Simulation summary

Calculations on Zr4O4TeS3 (I4mm) with rev-vdW-DF2 (remark: doubtful) yield an average electron effective mass of 0.42 m0.

With LDA, we obtain for a sheet of InS (R-3m) (1 layer) an average electron effective mass of 0.22 m0.

With r²SCAN+D3(BJ), we obtain for Li₂UBr₆ (P3̄1c) (remark: not the ground state; doubtful: the cells may be in different spin or electronic states, so their differences needn't come from the stated change) an average electron effective mass of 7.39 m0.

With LDA, we obtain for Be₃ZnCd₂Se₃Te₃ (P31m) an average electron effective mass of 0.14 m0.

With PBEsol, we obtain for Sr₂Y₂Au₂Se₃S₃ (Pm) an average electron effective mass of 0.46 m0.

With PBEsol, we obtain for gamma-Si₃N₄ (Fd3̄m) an average electron effective mass of 0.38 m0. Experimentally, Si3N4 (amorphous) has an electron mass of 0.5 m_e (film, approximate value).

With vdW-DF3-opt2, we obtain for ordered GeSe₀.₅Te₀.₅ (R3m) an average electron effective mass of 0.29 m0.

With MS1, we obtain for ZrSnPtSe₅S (Cm) an average electron effective mass of 0.84 m0.